Calculated properties

With ωB97X-D3(BJ), we obtain for gaseous In(SH)2⁺ (singlet, cation of: bis(sulfanyl)indium) a distance from central In to ligand S of 2.280 Å and a S–In–S angle of 178 deg.